{"formula": "Ti15NbO32", "sg": "P-4m2", "xc": "r²SCAN+U", "⟨q_Bader⟩(Ti) [e]": 2.40, "⟨q_Bader⟩(Nb) [e]": 2.88, "⟨q_Bader⟩(O) [e]": -1.21}